With SevenNet-l3i5 (machine-learned potential), we obtain for V4MoSi3 [I4/mcm, tetragonal] a compression modulus of 201 GPa.